Q: What does ωB97M-V without VV10//ωB97X-D3(BJ) give for gaseous Ta(OEt) (name: ethoxotantalum)?
A: The molecular dipole moment is 2.13 D.

Task: estimate the scalar-relativistic r2SCAN result for an isolated neutral K–Sr atom pair (lowest-energy state found, μ > 0 for Sr(δ+) polarity).
Answer: permanent dipole moment (PDM) at R = 1.2 Å -0.71 D, permanent dipole moment (PDM) at R = 1.3 Å -0.12 D, permanent dipole moment (PDM) at R = 1.4 Å 0.23 D, permanent dipole moment (PDM) at R = 1.5 Å 0.37 D, permanent dipole moment (PDM) at R = 1.6 Å 0.34 D and permanent dipole moment (PDM) at R = 1.8 Å -1.74 D

Task: estimate the PBE0-D3(BJ) result for gaseous YCl3(PMe3).
Answer: dipole moment μ 5.39 D, energy of the highest occupied molecular orbital -8.17 eV, calculated frontier orbital energy gap 7.05 eV, zero point energy 307.8 kJ mol⁻¹, absolute entropy at 298 K (standard state) 505 J/(mol K) and strongest infrared absorption peak, harmonic wavenumber 359 cm-1

Task: estimate the scalar-relativistic r2SCAN result for an isolated pair of neutral Ti and La atoms (lowest electronic state found, positive if the La end is positive).
Answer: permanent dipole moment (PDM) at R = 0.3 Å 0.89 D, permanent dipole moment (PDM) at R = 0.35 Å -1.29 D, permanent dipole moment (PDM) at R = 0.4 Å 1.45 D, permanent dipole moment (PDM) at R = 0.45 Å -0.98 D, permanent dipole moment (PDM) at R = 0.5 Å -1.00 D and permanent dipole moment (PDM) at R = 0.6 Å -1.44 D

Q: What does ωB97M-V without VV10//ωB97X-D3(BJ) give for gaseous GeH3(OSiMe3) (name: (trimethylsiloxy)germane)?
A: The molecular dipole moment is 0.83 D.

Q: What does ωB97M-V without VV10//ωB97X-D3(BJ) give for gaseous NbMe (name: methylniobium)?
A: The molecular dipole moment is 1.85 D.

Q: What does scalar-relativistic r2SCAN give for an isolated neutral Al–S atom pair (lowest-energy state found, μ > 0 for S(δ+) polarity)?
A: The permanent dipole moment (PDM) at R = 1.5 Å is -2.24 D, the permanent dipole moment (PDM) at R = 1.6 Å is -2.61 D and the permanent dipole moment (PDM) at R = 1.8 Å is -3.26 D.

Q: What does scalar-relativistic r2SCAN give for an isolated neutral O–Re atom pair (lowest-energy state found, μ > 0 for Re(δ+) polarity)?
A: The permanent dipole moment (PDM) at R = 0.2 Å is -1.37 D, the permanent dipole moment (PDM) at R = 0.25 Å is -1.99 D, the permanent dipole moment (PDM) at R = 0.3 Å is -2.14 D, the permanent dipole moment (PDM) at R = 0.35 Å is -0.25 D, the permanent dipole moment (PDM) at R = 0.4 Å is 0.65 D and the permanent dipole moment (PDM) at R = 0.45 Å is 0.90 D.

Task: estimate the ωB97M-V without VV10//ωB97X-D3(BJ) result for gaseous WFCl2 (name: dichlorofluorotungsten).
Answer: molecular dipole moment 0.12 D

Q: What does ωB97X-D3(BJ) give for gaseous Al(CH2SiH2CH2SiH2CH3)(CH3CH(CH3)O)(CH3)?
A: The molecular dipole moment is 1.66 D.

Task: estimate the ωB97X-D3(BJ) result for gaseous BBr2CH3.
Answer: molecular dipole moment 1.53 D

Task: estimate the PBE0-D3(BJ) result for gaseous Hf(NMe2)3(hfac) (hfac: hexafluoroacetylacetonato).
Answer: dipole moment μ 0.74 D, energy of the highest occupied molecular orbital -5.85 eV, calculated frontier orbital energy gap 2.89 eV, zero point energy 819.4 kJ mol⁻¹, absolute entropy at 298 K (standard state) 764 J/(mol K) and strongest infrared absorption peak, harmonic wavenumber 1244 cm-1

Task: estimate the ωB97M-V without VV10//ωB97X-D3(BJ) result for gaseous PtO (name: platinum monoxide).
Answer: molecular dipole moment 3.12 D

Task: estimate the scalar-relativistic r2SCAN result for an isolated pair of neutral Al and Ge atoms (lowest electronic state found, positive if the Ge end is positive).
Answer: permanent dipole moment (PDM) at R = 1.8 Å -1.46 D, permanent dipole moment (PDM) at R = 2 Å -0.68 D and permanent dipole moment (PDM) at R = 2.2 Å -0.86 D

Task: estimate the PBE0-D3(BJ) result for gaseous GaH3(NMe3).
Answer: dipole moment μ 4.59 D, energy of the highest occupied molecular orbital -7.45 eV, calculated frontier orbital energy gap 7.03 eV, zero point energy 377.9 kJ mol⁻¹, absolute entropy at 298 K (standard state) 356 J/(mol K) and strongest infrared absorption peak, harmonic wavenumber 1904 cm-1

Task: estimate the ωB97X-D3(BJ) result for gaseous In(N(CH3)2)F2.
Answer: molecular dipole moment 3.84 D

Q: What does ωB97X-D3(BJ) give for gaseous HOSiH2OSiH2OSiH2Cl?
A: The molecular dipole moment is 1.34 D.

Q: What does scalar-relativistic r2SCAN give for an isolated neutral O–Sn atom pair (lowest-energy state found, μ > 0 for Sn(δ+) polarity)?
A: The permanent dipole moment (PDM) at R = 0.2 Å is -1.66 D, the permanent dipole moment (PDM) at R = 0.25 Å is -2.40 D, the permanent dipole moment (PDM) at R = 0.3 Å is -2.66 D, the permanent dipole moment (PDM) at R = 0.35 Å is -3.11 D, the permanent dipole moment (PDM) at R = 0.4 Å is -3.40 D and the permanent dipole moment (PDM) at R = 0.45 Å is -2.55 D.

Q: What does rev-vdW-DF2 give for gaseous Ti(C10H11)Cl3 (C10H11 has SMILES c1cc2c([cH-]1)C1CCC2C1) (from the crystal with space group Pca21, 4 formula units per primitive cell)?
A: The molecular dipole moment is 5.32 D, the mean distance between bonded titanium and chlorine atoms is 2.232 Å and the mean distance between bonded titanium and carbon atoms is 2.371 Å.

Q: What does PBE0-D3(BJ) give for gaseous Co(acac)(cod) (acac: acetylacetonato, cod: 1,5-cyclooctadiene) (remark: a ground state's spin is unsure)?
A: The dipole moment μ is 0.44 D, the energy of the highest occupied molecular orbital is -5.17 eV, the calculated frontier orbital energy gap is 4.33 eV, the zero point energy is 773.7 kJ mol⁻¹, the absolute entropy at 298 K (standard state) is 561 J/(mol K) and the strongest infrared absorption peak, harmonic wavenumber is 1649 cm-1.

Q: What does PBE0-D3(BJ) give for gaseous [Al(OEt)3]2?
A: The dipole moment μ is 0.13 D, the energy of the highest occupied molecular orbital is -7.38 eV, the calculated frontier orbital energy gap is 7.14 eV, the zero point energy is 1123.0 kJ mol⁻¹, the absolute entropy at 298 K (standard state) is 775 J/(mol K) and the strongest infrared absorption peak, harmonic wavenumber is 1210 cm-1.

Task: estimate the scalar-relativistic r2SCAN result for an isolated neutral Ti–Tl atom pair (lowest-energy state found, μ > 0 for Tl(δ+) polarity).
Answer: permanent dipole moment (PDM) at R = 0.7 Å -2.98 D, permanent dipole moment (PDM) at R = 0.8 Å -2.37 D, permanent dipole moment (PDM) at R = 0.9 Å -3.06 D, permanent dipole moment (PDM) at R = 1 Å -3.74 D, permanent dipole moment (PDM) at R = 1.1 Å -4.64 D and permanent dipole moment (PDM) at R = 1.2 Å -0.05 D

Q: What does PBE0-D3(BJ) give for gaseous Ti(iBu)(NMe2)3?
A: The dipole moment μ is 1.50 D, the energy of the highest occupied molecular orbital is -6.10 eV, the calculated frontier orbital energy gap is 5.66 eV, the zero point energy is 959.3 kJ mol⁻¹, the absolute entropy at 298 K (standard state) is 630 J/(mol K) and the strongest infrared absorption peak, harmonic wavenumber is 2972 cm-1.

Task: estimate the scalar-relativistic r2SCAN result for an isolated pair of neutral Al and W atoms (lowest electronic state found, positive if the W end is positive).
Answer: permanent dipole moment (PDM) at R = 0.6 Å 3.63 D, permanent dipole moment (PDM) at R = 0.7 Å 3.75 D, permanent dipole moment (PDM) at R = 0.8 Å 2.67 D, permanent dipole moment (PDM) at R = 0.9 Å 1.58 D, permanent dipole moment (PDM) at R = 1 Å 1.12 D and permanent dipole moment (PDM) at R = 1.1 Å 2.16 D